Simulation summary

| Crystal | Symmetry | Method | Result |
|---|---|---|---|
| Cd2HgSe2S | Cmc21 | r2SCAN+rVV10 | rms displacement at 298 K (Se, a) 0.140 Å; rms displacement at 298 K (Se, b) 0.135 Å; rms displacement at 298 K (Se, c) 0.135 Å; rms displacement at 298 K (S, a) 0.128 Å; rms displacement at 298 K (S, b) 0.136 Å; rms displacement at 298 K (S, c) 0.141 Å |
| niobium dioxyfluoride | Cc | r2SCAN meta-GGA | rms displacement at 298 K (F, a) 0.125 Å; rms displacement at 298 K (F, b) 0.107 Å; rms displacement at 298 K (F, c) 0.122 Å |
| MnCu2GeTe2S2 | C2 | r2SCAN meta-GGA | rms displacement at 298 K (S, a) 0.100 Å; rms displacement at 298 K (S, b) 0.102 Å; rms displacement at 298 K (S, c) 0.103 Å |
| Mn2VO7P | Cm | r2SCAN+U | rms displacement at 298 K (P, a) 0.078 Å; rms displacement at 298 K (P, b) 0.079 Å; rms displacement at 298 K (P, c) 0.073 Å; rms displacement at 298 K (O, a) 0.101 Å; rms displacement at 298 K (O, b) 0.105 Å; rms displacement at 298 K (O, c) 0.100 Å |
| zinc selenide | R3m | r2SCAN meta-GGA | rms displacement at 298 K (Zn, c) 0.113 Å; rms displacement at 298 K (Zn, perpendicular to c) 0.113 Å; rms displacement at 298 K (Se, c) 0.096 Å; rms displacement at 298 K (Se, perpendicular to c) 0.099 Å |
| Ga2InAs3 | Cc | r2SCAN+rVV10 | rms displacement at 298 K (As, a) 0.090 Å; rms displacement at 298 K (As, b) 0.089 Å; rms displacement at 298 K (As, c) 0.090 Å |
| FeSi4P4 | P1 | r2SCAN meta-GGA | rms displacement at 298 K (Fe, a) 0.053 Å; rms displacement at 298 K (Fe, b) 0.055 Å; rms displacement at 298 K (Fe, c) 0.053 Å; rms displacement at 298 K (Si, a) 0.067 Å; rms displacement at 298 K (Si, b) 0.066 Å; rms displacement at 298 K (Si, c) 0.067 Å |
| ordered BeTe0.6Se0.4 | I-4m2 | r2SCAN meta-GGA | rms displacement at 298 K (Be, c) 0.097 Å; rms displacement at 298 K (Be, perpendicular to c) 0.098 Å; rms displacement at 298 K (Te, c) 0.082 Å; rms displacement at 298 K (Te, perpendicular to c) 0.081 Å; rms displacement at 298 K (Se, c) 0.081 Å; rms displacement at 298 K (Se, perpendicular to c) 0.079 Å |
| Mg2MoO7Se | P21 | r2SCAN meta-GGA | rms displacement at 298 K (Se, a) 0.089 Å; rms displacement at 298 K (Se, b) 0.091 Å; rms displacement at 298 K (Se, c) 0.083 Å; rms displacement at 298 K (O, a) 0.112 Å; rms displacement at 298 K (O, b) 0.125 Å; rms displacement at 298 K (O, c) 0.107 Å |
| GeSbP | Pm | r2SCAN+rVV10 | rms displacement at 298 K (P, a) 0.089 Å; rms displacement at 298 K (P, b) 0.093 Å; rms displacement at 298 K (P, c) 0.110 Å |
| SnCu2S2 | Pm | r2SCAN meta-GGA | rms displacement at 298 K (S, a) 0.145 Å; rms displacement at 298 K (S, b) 0.132 Å; rms displacement at 298 K (S, c) 0.124 Å |
| BaCuSe2O6 | C2/c | r2SCAN meta-GGA | rms displacement at 298 K (Ba, a) 0.120 Å; rms displacement at 298 K (Ba, b) 0.121 Å; rms displacement at 298 K (Ba, c) 0.097 Å; rms displacement at 298 K (Cu, a) 0.137 Å; rms displacement at 298 K (Cu, b) 0.090 Å; rms displacement at 298 K (Cu, c) 0.103 Å |
| Al5P3Se3 | Pmm2 | r2SCAN meta-GGA | rms displacement at 298 K (Al, a) 0.092 Å; rms displacement at 298 K (Al, b) 0.090 Å; rms displacement at 298 K (Al, c) 0.093 Å; rms displacement at 298 K (P, a) 0.084 Å; rms displacement at 298 K (P, b) 0.085 Å; rms displacement at 298 K (P, c) 0.086 Å |
| MgAgP2O7 | C2 | r2SCAN meta-GGA | rms displacement at 298 K (Ag, a) 0.109 Å; rms displacement at 298 K (Ag, b) 0.069 Å; rms displacement at 298 K (Ag, c) 0.122 Å; rms displacement at 298 K (Mg, a) 0.091 Å; rms displacement at 298 K (Mg, b) 0.071 Å; rms displacement at 298 K (Mg, c) 0.087 Å |
| CuAg2AsO4 | P1 | r2SCAN meta-GGA | rms displacement at 298 K (As, a) 0.095 Å; rms displacement at 298 K (As, b) 0.089 Å; rms displacement at 298 K (As, c) 0.097 Å; rms displacement at 298 K (O, a) 0.129 Å; rms displacement at 298 K (O, b) 0.121 Å; rms displacement at 298 K (O, c) 0.129 Å |
| SnHgCu2SeS3 | Cm | r2SCAN meta-GGA | rms displacement at 298 K (Cu, a) 0.132 Å; rms displacement at 298 K (Cu, b) 0.138 Å; rms displacement at 298 K (Cu, c) 0.137 Å; rms displacement at 298 K (Hg, a) 0.146 Å; rms displacement at 298 K (Hg, b) 0.154 Å; rms displacement at 298 K (Hg, c) 0.143 Å |
| Bi2ZnMnO6 | R3 | r2SCAN+U | rms displacement at 298 K (Bi, c) 0.076 Å; rms displacement at 298 K (Bi, perpendicular to c) 0.086 Å; rms displacement at 298 K (Zn, c) 0.086 Å; rms displacement at 298 K (Zn, perpendicular to c) 0.081 Å; rms displacement at 298 K (Mn, c) 0.066 Å; rms displacement at 298 K (Mn, perpendicular to c) 0.065 Å |
| LaPb2NaS4 | I4/mmm | r2SCAN+rVV10 | rms displacement at 298 K (Na, c) 0.163 Å; rms displacement at 298 K (Na, perpendicular to c) 0.132 Å; rms displacement at 298 K (Pb, c) 0.115 Å; rms displacement at 298 K (Pb, perpendicular to c) 0.106 Å; rms displacement at 298 K (La, c) 0.095 Å; rms displacement at 298 K (La, perpendicular to c) 0.093 Å |
| ZnAl4S7 | Pmn21 | r2SCAN+rVV10 | rms displacement at 298 K (S, a) 0.109 Å; rms displacement at 298 K (S, b) 0.122 Å; rms displacement at 298 K (S, c) 0.109 Å |
| AgTmSe2 | P212121 | r2SCAN meta-GGA | rms displacement at 298 K (Se, a) 0.098 Å; rms displacement at 298 K (Se, b) 0.101 Å; rms displacement at 298 K (Se, c) 0.099 Å |
| Sr3Co2O4Cl2 | I4/mmm | r2SCAN+U | rms displacement at 298 K (Sr, c) 0.087 Å; rms displacement at 298 K (Sr, perpendicular to c) 0.081 Å; rms displacement at 298 K (Co, c) 0.093 Å; rms displacement at 298 K (Co, perpendicular to c) 0.066 Å; rms displacement at 298 K (O, c) 0.107 Å; rms displacement at 298 K (O, perpendicular to c) 0.077 Å |
| rhodium tetrafluoride | P21/c | r2SCAN+rVV10 | rms displacement at 298 K (Rh, a) 0.093 Å; rms displacement at 298 K (Rh, b) 0.080 Å; rms displacement at 298 K (Rh, c) 0.071 Å; rms displacement at 298 K (F, a) 0.118 Å; rms displacement at 298 K (F, b) 0.121 Å; rms displacement at 298 K (F, c) 0.116 Å |
| PdNi3O6 | R3 | r2SCAN+U | rms displacement at 298 K (Ni, c) 0.060 Å; rms displacement at 298 K (Ni, perpendicular to c) 0.057 Å; rms displacement at 298 K (Pd, c) 0.051 Å; rms displacement at 298 K (Pd, perpendicular to c) 0.048 Å; rms displacement at 298 K (O, c) 0.069 Å; rms displacement at 298 K (O, perpendicular to c) 0.065 Å |
| silica | P21/c | r2SCAN meta-GGA | rms displacement at 298 K (Si, a) 0.089 Å; rms displacement at 298 K (Si, b) 0.094 Å; rms displacement at 298 K (Si, c) 0.092 Å; rms displacement at 298 K (O, a) 0.121 Å; rms displacement at 298 K (O, b) 0.142 Å; rms displacement at 298 K (O, c) 0.131 Å |
| GaCd2AgO4 | I-42m | r2SCAN meta-GGA | rms displacement at 298 K (O, c) 0.137 Å; rms displacement at 298 K (O, perpendicular to c) 0.115 Å |
| BiSb3Te6 | Cm | r2SCAN+rVV10 | rms displacement at 298 K (Te, a) 0.112 Å; rms displacement at 298 K (Te, b) 0.104 Å; rms displacement at 298 K (Te, c) 0.114 Å |
| KNiIO6 | P312 | r2SCAN meta-GGA | rms displacement at 298 K (K, c) 0.102 Å; rms displacement at 298 K (K, perpendicular to c) 0.135 Å; rms displacement at 298 K (Ni, c) 0.087 Å; rms displacement at 298 K (Ni, perpendicular to c) 0.062 Å; rms displacement at 298 K (I, c) 0.084 Å; rms displacement at 298 K (I, perpendicular to c) 0.061 Å |
| InCuAg2S4 | I-4 | r2SCAN meta-GGA | rms displacement at 298 K (S, c) 0.132 Å; rms displacement at 298 K (S, perpendicular to c) 0.126 Å |
| VCaF6 | P-1 | r2SCAN+U | rms displacement at 298 K (Ca, a) 0.142 Å; rms displacement at 298 K (Ca, b) 0.138 Å; rms displacement at 298 K (Ca, c) 0.126 Å; rms displacement at 298 K (V, a) 0.125 Å; rms displacement at 298 K (V, b) 0.124 Å; rms displacement at 298 K (V, c) 0.113 Å |
| HgZn(SeCN)4 | I-4 | r2SCAN meta-GGA | rms displacement at 298 K (Hg, c) 0.216 Å; rms displacement at 298 K (Hg, perpendicular to c) 0.174 Å; rms displacement at 298 K (Zn, c) 0.196 Å; rms displacement at 298 K (Zn, perpendicular to c) 0.174 Å; rms displacement at 298 K (C, c) 0.194 Å; rms displacement at 298 K (C, perpendicular to c) 0.177 Å |
| In2ZnSe2S2 | P1 | r2SCAN+rVV10 | rms displacement at 298 K (Zn, a) 0.118 Å; rms displacement at 298 K (Zn, b) 0.117 Å; rms displacement at 298 K (Zn, c) 0.119 Å; rms displacement at 298 K (In, a) 0.116 Å; rms displacement at 298 K (In, b) 0.115 Å; rms displacement at 298 K (In, c) 0.111 Å |
| Sn2Cd2SbAs3 | C2 | r2SCAN+rVV10 | rms displacement at 298 K (Cd, a) 0.141 Å; rms displacement at 298 K (Cd, b) 0.140 Å; rms displacement at 298 K (Cd, c) 0.139 Å; rms displacement at 298 K (Sn, a) 0.107 Å; rms displacement at 298 K (Sn, b) 0.113 Å; rms displacement at 298 K (Sn, c) 0.112 Å |